Calculated properties

Crystal; System; Method; Remark; Result
Pca2_1 ZrO2 (001) slab in vacuum (6 cation layers); c as the polar axis, (1×2) cell, adsorbates: 2 OH⁻ (positive face) and 2 H⁺ (negative face), defects per 53 Å² cell: 2 Al_Zr and 1 V_O, dopant site: outermost cation layer at the positive polar face; r2SCAN+rVV10; "not checked against measurements; includes a lasting rearrangement of the host"; solution energy (taking up corundum and giving off monoclinic ZrO2) 0.357 eV per Al
a free-standing (-111) film of 6 cation layers cut from monoclinic (P21/c) HfO2; bare, doped with 2 Al for Hf and 1 O vacancy per 44 Å² cell, dopants in the second cation layer; r2SCAN+rVV10; not checked against measurements; "solution energy (taking up corundum and giving off monoclinic HfO2) 1.218 eV per Al; change on doping in the vacuum-level step (face near the dopants minus far face) -0.28 eV"